DFT-PBEsol predicts that neutral Vac(Fe) in Mn2FeSn in No. 216 (32-site supercell) (remark: doubtful) has a mean outward shift of the defect site's first shell of neighbours of -0.078 Å and a largest shift of a host atom of 0.116 Å.
DFT-PBEsol gives neutral Rb(i) in Rb2Li4SbBi in No. 25 (32-site supercell) a largest shift of a host atom of 0.886 Å.